ordered Ga$_{0.8}$Al$_{0.2}$P$_{0.2}$As$_{0.8}$ in No. 160 was studied in r2SCAN+rVV10, where its computed direct gap E$_{g}$,dir equals 1.173 eV.
Ga$_{2}$PbS$_{2}$Se$_{2}$ in No. 66 was studied in DFT (PBEsol), where its V/N equals 24.2 Å3/atom.
Within r2SCAN meta-GGA, SrSc2O4 in Ama2 (-0.5% biaxial strain in the (010) plane) is found to have a V/N of 16.9 Å3/atom.
Within r2SCAN meta-GGA, Zr$_{4}$YO$_{9}$ in No. 1 (pressure: 2.5 GPa) (remark: without LO-TO splitting) is found to have an ω$_{max}$(Γ) of 660 1/cm.